First-principles data

PdNiGe [P2₁/m, No. 11] | hybrid DFT (HSE06) | volume: 13 Å³/atom
ZrTi2Fe3 [P4/mmm], (110) surface, 6.3 Å film | DFT (r2SCAN) (remark: doubtful) | workfunction: 4.3 eV
Bi₂In₂Sb₂Te₉ [Cm, No. 8] | DFT (r2SCAN) (remark: doubtful: it includes the strain energy of another functional's geometry) | E_form: -0.3 eV atom⁻¹
ScHfCoZn(110) surface [P4mm, No. 99], d_slab = 4.5 Å | r2SCAN+rVV10 (remark: doubtful: it includes the strain energy of another functional's geometry) | specific surface energy: 1.9 J m-2
Pb₃S₂I₂ [C2/m, No. 12] | HLE17 | computed lowest direct band-gap energy E_dir: 2.292 eV
W2SeTe3, neutral W vacancy (next to 2 Se, 4 Te and 2 W) in a sheet, 36-atom cell | hybrid DFT (HSE06) | density of electronic states g(E) within roughly 0.4 eV on either side of the Fermi level: 0.135 states/eV per atom
white tin (Sn) | MGGAC | density of electronic states g(E) within roughly 0.4 eV on either side of the Fermi level: 0.458 states/eV per atom
Hf₃Ti₂C₅ [Immm, No. 71] | DFT (PBEsol) | Debye temperature derived from elastic moduli: 624.7 K
Ge3Si2C [P3m1], (11-20) surface, 9.3 Å film | hybrid DFT (HSE06) | ionisation energy: 4.6 eV
Zr₅Fe₄Rh(101) surface [P4/mmm, No. 123], d_slab = 9.3 Å | hybrid DFT (HSE06) | computed electronic band gap: 0.0 eV
La₃Sb(111) surface [Pm3̄m, No. 221], d_slab = 8.5 Å | r2SCAN+SOC (remark: doubtful: it includes the strain energy of another functional's geometry) | specific surface energy: 0.8 J m-2
InGaAl4Sb6 [Pm], Pb substituting for In, 1 in 4 | DFT (r2SCAN) | unit-cell parameter a: 7.663 Å | lattice constant b: 4.408 Å | unit-cell edge length c: 10.83 Å | average of the 4 shortest interatomic distances from the doping site: 2.931 Å | ΔV_atom/V_atom: 0.860 %